Calculated properties

| compound | symmetry | system | method | mean distance from the Cd site to its 6 nearest neighbours [Å] |
|---|---|---|---|---|
| Cd4SeSTe2 | P2/m | - | PBEsol | 2.885 |
| cesium cadmium fluoride | R3c, #161 | with the lattice vectors of CsPbF3 | PBEsol | 2.391 |
| Cd8S3Se5 | P2/m, #10 | - | PBEsol | 2.769 |
| Al4CdO8Sn | C2/m, #12 | - | PBEsol | 2.261 |
| Cd8S7Se | P2/m, #10 | - | r²SCAN | 2.745 |
| CdMg3O4 | C2/m, #12 | - | PBE | 2.318 |
| Cd3S2SeSn3Te3 | Cm, #8 | - | rVV10 | 2.978 |
| Cd2STe | Cm, #8 | - | PBEsol | 2.908 |